Computed values

| Compound | Symmetry | Case | Theory | Remark | Result |
|---|---|---|---|---|---|
| Zr0.75Sc0.25Ge2 | Cmcm | random substitutional alloy | r²SCAN | - | formation energy -0.62 eV per atom |
| MgHg2Se3 | Imm2 | Mg vacancy, in the growth that favours it most | r²SCAN+rVV10 with HSE06 band edges | further charges may be stable | formation energy with Fermi level at valence band top (charge +4) 0.35 eV; formation energy with Fermi level at valence band top (charge +3) 0.82 eV; formation energy with Fermi level at valence band top (charge +2) 0.63 eV; formation energy with Fermi level at valence band top (charge +1) 1.53 eV; formation energy with Fermi level at valence band top (charge 0) 1.52 eV; formation energy with Fermi level at valence band top (charge -2) 2.50 eV |